formula, symmetry, system, theory, result
PdP4F12, I-43m, O on F's site, "r²SCAN+rVV10, against HSE06's band edges", classical capture barrier 2.17 eV; acceptor PL peak energy 2.80 eV
LiBi3SiO7, P63, N on O's site, "r²SCAN, against HSE06's band edges", classical capture barrier 1.82 eV